Q: What does rev-vdW-DF2//r²SCAN+rVV10 give for the reaction 1/2 H2(g) → H(surface) on H-covered Ag(111) at a coverage of 6.9 H atoms/nm², starting from the clean surface (0.86 nm² supercell) (remark: r2SCAN+rVV10 missed its lab check)?
A: The cumulative average reaction energy up to this coverage, starting from zero is 0.17 eV and the mean energy of reaction for raising the coverage from 4.6 per nm² to this value is 0.17 eV.

Q: What does harmonic transition-state theory on optB88-vdW//rev-vdW-DF2 give for the reaction (CH3)3CNH2* → (CH3)3CNH* + H* on Mo(110) precovered with 10.7 O per nm² (1.12 nm² cell) (remark: the same calculation in rev-vdW-DF2 missed its lab check on clean surfaces' barriers; the layer has a lower arrangement that the search missed; the barrier may be too high, as the path starts above the reactants' lowest state; the layer rearranges into a higher form than its reference, and a lower one may exist; may be too fast, as any rise to the separated fragments isn't counted)?
A: The log10 k_f(200 °C) in s⁻¹ is -0.5, the log10 k_f(300 °C) in s⁻¹ is 1.8 and the log10 k_f(400 °C) in s⁻¹ is 3.5.